Simulation summary

Calculations on Sn₂VTiS₈ in P2/m with rVV10 (remark: without LO-TO splitting) yield a highest phonon wavenumber at q = 0 (without LO–TO splitting) of 314 cm⁻¹.

Calculations on Hf₁₅B₃C₂N₁₀ in Cm (far pair) with SG4 (remark: doubtful: it includes the strain energy of another functional's geometry) yield a pairwise interaction energy ΔE_int (positive = repulsive) of 0.006 eV.